Calculated properties

TaMoReS6, neutral sulfur vacancy defect (VS) (next to 1 Re and 2 Ta) in a sheet, 27-atom supercell, referenced to the pure elements by r²SCAN+rVV10 (remark: doubtful: it includes the strain energy of another functional's geometry) → defect formation energy 3.03 eV